RbKRe4As4 (space group C2/m) by PET-OMat-S (machine-learned potential) (remark: doubtful: it relaxed to a cell whose proportions differ from the given one's by over 8%) → Hill shear modulus 32.94 GPa, Young's modulus E in the Hill approximation 86.17 GPa, Poisson's ratio from the Hill-averaged bulk and shear moduli 0.308, longitudinal sound velocity v$_{l}$ (polycrystalline) 3.737 km/s, polycrystalline shear wave velocity 1.968 km/s, Debye temperature (elastic) 230.9 K